K3Br2Cl (space group I4/mmm); HSE06; calculated least direct gap 5.76 eV
Th2N2S (space group P-3m1); HSE06; calculated least direct gap 2.60 eV
ScPS4 (space group C2/m); HSE06; calculated least direct gap 2.52 eV
Bi2Mg2Sr (space group P-3m1); HSE06; calculated least direct gap 1.13 eV
NaScTe2 (space group R-3m); HSE06; calculated least direct gap 2.15 eV
MgBi2S4 (space group R-3m); r2SCAN+rVV10; calculated least direct gap 1.49 eV
NaAs4O6Cl (space group R3m); HSE06; calculated least direct gap 4.87 eV
LiBe4AlN4 (space group C2/m); HSE06; calculated least direct gap 5.42 eV
MoNa2O4 (space group Pnma); PBEsol; calculated least direct gap 4.50 eV [experiment: MoNa2O4 (Fd-3m): optical gap = 4.57 eV (absorption edge from [F(R)hv]^2 plot, UV-Vis diffuse reflectance)]
FeAsO4 (space group P-1); r2SCAN+U; calculated least direct gap 3.02 eV
MoNaRbO4 (space group I-4); r2SCAN; calculated least direct gap 5.03 eV
ThTeF2 (space group R3m); HSE06; calculated least direct gap 3.10 eV